Calculated properties

* Cs3NaZn2H8 (space group P-3m1): r2SCAN average net Bader charge per Cs atom 0.79 e, average net Bader charge per Na atom 0.85 e, average net Bader charge per Zn atom 0.63 e, average net Bader charge per H atom -0.56 e
* monoclinic In2ZnTeS3 (space group P2/m): r²SCAN with spin–orbit coupling r2SCAN Eg w/ SOC 1.19 eV